Computed values

Ti4O3N (Pm-3m) / r2SCAN / E_form: -2.38 eV per atom